Q: What does HSE06 give for ScAsTe in Pnma?
A: The HSE06 hole complexity factor is 4.4, the minimum effective mass of holes over all directions at the HSE06 level is 0.21 m₀, the HSE06-calculated hole mass mh along the highest-mass direction is 1.62 m₀, the smallest HSE06-calculated vertical energy distance from the hole band to the next band near the VB edge is 0.00 eV, the assured p-type complexity factor at the HSE06 level is 4.4 and the assured m*_DOS,h (HSE06) is 0.97 m₀.

Q: What does HSE06 give for Ag₂HgSnSe₃S in Cm?
A: The HSE06 hole complexity factor is 0.8, the minimum effective mass of holes over all directions at the HSE06 level is 0.52 m₀, the HSE06-calculated hole mass mh along the highest-mass direction is 1.02 m₀, the smallest HSE06-calculated vertical energy distance from the hole band to the next band near the VB edge is 0.05 eV, the assured p-type complexity factor at the HSE06 level is 0.8 and the assured m*_DOS,h (HSE06) is 0.64 m₀.

Task: estimate the HSE06 result for ZnIn2SnO6 in R3.
Answer: HSE06 hole complexity factor 6.1, minimum effective mass of holes over all directions at the HSE06 level 3.73 m₀, HSE06-calculated hole mass mh along the highest-mass direction 5.02 m₀, smallest HSE06-calculated vertical energy distance from the hole band to the next band near the VB edge 0.00 eV, assured p-type complexity factor at the HSE06 level 3.3 and assured m*_DOS,h (HSE06) 7.58 m₀

Q: What does HSE06 give for Cu₂HgSiTeS₃ in Cm?
A: The HSE06 hole complexity factor is 3.6, the minimum effective mass of holes over all directions at the HSE06 level is 0.40 m₀, the HSE06-calculated hole mass mh along the highest-mass direction is 3.98 m₀, the smallest HSE06-calculated vertical energy distance from the hole band to the next band near the VB edge is 0.13 eV, the assured p-type complexity factor at the HSE06 level is 1.4 and the assured m*_DOS,h (HSE06) is 0.92 m₀.

Task: estimate the HSE06 result for ZnAlAsSe in Pmn2₁.
Answer: HSE06 hole complexity factor 1.6, minimum effective mass of holes over all directions at the HSE06 level 0.22 m₀, HSE06-calculated hole mass mh along the highest-mass direction 2.99 m₀, smallest HSE06-calculated vertical energy distance from the hole band to the next band near the VB edge 0.04 eV, assured p-type complexity factor at the HSE06 level 1.6 and assured m*_DOS,h (HSE06) 0.65 m₀

Task: estimate the HSE06 result for ZnBeTe₂ in I-42d.
Answer: HSE06 hole complexity factor 1.9, minimum effective mass of holes over all directions at the HSE06 level 0.43 m₀, HSE06-calculated hole mass mh along the highest-mass direction 0.44 m₀, smallest HSE06-calculated vertical energy distance from the hole band to the next band near the VB edge 0.00 eV, assured p-type complexity factor at the HSE06 level 1.9 and assured m*_DOS,h (HSE06) 0.66 m₀

Q: What does HSE06 give for Ag₂ZnSnSeS₃ in Cm?
A: The HSE06 hole complexity factor is 2.4, the minimum effective mass of holes over all directions at the HSE06 level is 0.30 m₀, the HSE06-calculated hole mass mh along the highest-mass direction is 9.86 m₀, the smallest HSE06-calculated vertical energy distance from the hole band to the next band near the VB edge is 0.06 eV, the assured p-type complexity factor at the HSE06 level is 2.4 and the assured m*_DOS,h (HSE06) is 1.20 m₀.

Task: estimate the HSE06 result for orthorhombic MgGeN₂ in Pna2₁.
Answer: HSE06 hole complexity factor 1.8, minimum effective mass of holes over all directions at the HSE06 level 0.46 m₀, HSE06-calculated hole mass mh along the highest-mass direction 3.08 m₀, smallest HSE06-calculated vertical energy distance from the hole band to the next band near the VB edge 0.05 eV, assured p-type complexity factor at the HSE06 level 1.8 and assured m*_DOS,h (HSE06) 1.52 m₀